Compound  Space group  System  Theory  Remark  Substitution energy E_sub [eV]
trigonal HfPt3Se5Te3  P3m1  Sb incorporated on the Se sublattice (Sb_Se) (site 4 of 5), site fraction 1/15  HSE06+D3(BJ)  -  -0.02
cubic Bi2Ni  Pa-3  Pb incorporated on the Bi sublattice (Pb_Bi), site fraction 1/16  r2SCAN  -  0.19
cubic PdSe2  -  Zn incorporated on the Pd sublattice (Zn_Pd), site fraction 1/8  AM05  doubtful: it includes the strain energy of another functional's geometry  0.12
fergusonite LuNbO4  C2/c  Bi substituting for Nb, 1 in 4  N12  -  6.96